Calculated properties

Crystal & Space group & Functional & Result \\
\hline
Na2ZnO2 & I4/mmm & DFT-PBEsol & Voigt–Reuss–Hill shear modulus 22.64 GPa; E$_{VRH}$ 58.69 GPa; C$_{11}$ 76.81 GPa; C$_{12}$ 20.67 GPa; C$_{13}$ 23.32 GPa \\
InGa5Sb6 & P3m1 & PET-OMat-S+D3(BJ) (machine-learned potential) & Voigt–Reuss–Hill shear modulus 24.90 GPa; E$_{VRH}$ 63.75 GPa; C$_{11}$ 82.56 GPa; C$_{12}$ 34.87 GPa; C$_{13}$ 25.61 GPa; C$_{33}$ 98.38 GPa \\